| Formula | System | Method | Remark | Result |
|---|---|---|---|---|
| amorphous In-Zn mixed oxide with a molar In-to-Zn ratio of 2:1 | O atom (neighbours In at 2.13 Å (which has 6 O), In at 2.18 Å (5 O), In at 2.19 Å (6 O), In at 2.23 Å (4 O); 2.61 Å from the defect) at an O vacancy with one H 3.1 Å away (charge 0; as H on metal; the missing O was bonded to 3 In and 1 Zn; the metals nearest to the vacant site are In at 1.8 Å, In at 2.2 Å, In at 2.2 Å, In at 3.4 Å and In at 3.5 Å) | HSE06 on r²SCAN geometries | not checked against measurements; a learned potential made the glass; the structure isn't a minimum in HSE06; this form is never the stable one in HSE06 | one-third of the trace of the ¹⁷O hyperfine tensor -23.3 MHz; principal value of A(¹⁷O) with the smallest magnitude -14.2 MHz; intermediate-magnitude principal component of the oxygen-17 hyperfine interaction -14.6 MHz; largest-magnitude principal value of the ¹⁷O hyperfine tensor -41.0 MHz |
| wurtzite-type GaN with magnesium substituted on 12.5% and molybdenum on 4.17% of the cation sites | zero stress, single Ga₄₀Mg₆Mo₂N₄₈ SQS, homogeneous polarization switching via the nonpolar h-BN-like phase | r²SCAN+rVV10 | not checked against measurements | ferroelectric switching barrier 331.4 meV per formula unit; total energy change on polarization reversal with the dopant configuration frozen 6.0 meV per formula unit; Ps along c (ΔP/2) 130.0 μC cm⁻² |